Calculated properties

formula & system & theory & remark & Ni-Si bond length (min) [Å] & largest bonded Ni–Si distance [Å] & shortest Ni–C_ads bond distance [Å] & d_max(Ni–C_ads) [Å] \\
\hline
clean (010)-oriented NiSi surface (Pnma convention, b shorter than a and c) & surface Ni atom (bonded to 4 Si, and to 2 C of the adsorbate; 0.2 Å above the adsorbate-free surface's top heavy atom) beside intact adsorbed hexafluoroacetylacetone (enol), coverage 0.89 per nm² & r2SCAN+rVV10 & the thin slab distorts; the surface is metastable, as it has a lower form & 2.29 & 2.37 & 2.01 & 2.09 \\